First-principles data

InGa2BAs4 (R3m, #160), -1.6% isotropic strain within the (0001) plane by HISS (remark: doubtful) => computed direct band gap 0.485 eV
ScAgOSe (P4/nmm) by HSE => computed direct band gap 1.998 eV
RbO3Cl (P21/m, #11) by HSE => computed direct band gap 7.511 eV
TlSe-type KInS2 by optB88-vdW => computed direct band gap 2.079 eV
Ba2SrTl2AsP3 (Cm, #8) by HSE (remark: doubtful) => computed direct band gap 0.543 eV
anti-Ruddlesden–Popper Ca4Bi2O by HSE => computed direct band gap 1.772 eV
spinel CdAl2O4 (Fd-3m), +1.5% shear strain between [110] and [001] by HSE => computed direct band gap 4.416 eV
molybdenum dinitride (P63/mmc, #194), uniaxially strained by -2.4% along [11-20] by HSE => computed direct band gap 1.716 eV
Cd4HgS5 (I-4, #82) by HSE => computed direct band gap 1.736 eV
Ag2ScBO4 (I-4, #82) by DD-RSH-CAM => computed direct band gap 4.179 eV
chalcopyrite ZnSnN2 (I-42d) by HSE => computed direct band gap 1.250 eV
RbMg4P2Bi (R-3m, #166) by r²SCAN => computed direct band gap 1.466 eV